Calculated properties

Q: What does rev-vdW-DF2//r2SCAN+rVV10 give for AlMe3 adsorbed on bare Si0.5Ge0.5(100), with buckled dimers (p(2×2)) (coverage 0.82 per nm², reacted: split into AlC2H6 (on Ge and Si) and CH3 (on Si), 1 Al-C bond opened) (remark: the same calculation in r2SCAN+rVV10 missed its lab check; one random arrangement of the alloy)?
A: The reactive adsorption energy (against half a free Al2Me6 molecule) is -1.51 eV.